DFT results

PBEsol ΔSCF on r2SCAN+rVV10 geometries run on a-HfO2 with OH coverage of 6.7 nm⁻², surface Hf atom (bonded to 6 O and H; 3.0 Å below the adsorbate-free surface's top heavy atom) beside intact adsorbed SiH3Cl, coverage = 0.84/nm2 (remark: its lab check passed, but had no case like this; one small patch, and a learned potential made the glass; at best metastable, as a reacted form is lower; less sure for a transition metal in a compound) finished: Hf 4f7/2 CLS relative to the substrate component = 0.22 eV